First-principles data

Formula  Space group  System  Functional  Remark  Result
CuInSeS  Cc  -  r²SCAN+D3(BJ)  -  ΔH_f -0.61 eV/atom
ordered In0.375Ga0.25Al0.375P  Pm  neutral phosphorus vacancy (site 4 of 8), supercell of 32 atoms  r²SCAN  doubtful: the moment doesn't fit the electron count, so bands are partly filled on this k-mesh  calculated largest energy gap near the Fermi level 0.474 eV; calculated gap between the highest occupied and lowest unoccupied levels 0.000 eV
VNi2Zn(110) surface  P4/mmm  slab thickness = 3.6 Å  r²SCAN+rVV10  -  mean density of states in a window of roughly ±0.2 eV centred on E_F 1.023 states/eV per atom
TiVO4(010) surface  Imm2  slab thickness = 3.8 Å  LDA+U  doubtful: it includes the strain energy of another functional's geometry  surface formation energy 0.75 J m⁻²
Rh2ZnGe(110) surface  P4/mmm  slab thickness = 4.2 Å  PBEsol  -  vacuum work function 4.83 eV
LiZrCu4  F-43m  -  rSCAN  doubtful: it includes the strain energy of another functional's geometry  ΔH_f -0.10 eV/atom
Mg10NiRh7Bi2  Imm2  intermediate pair  r²SCAN+SOC  -  mean density of states in a window of roughly ±0.4 eV centred on E_F 0.455 states/eV per atom
Hg3ZnTe4  I-42m  -  Stillinger-Weber (force field)  -  bulk elastic modulus 45 GPa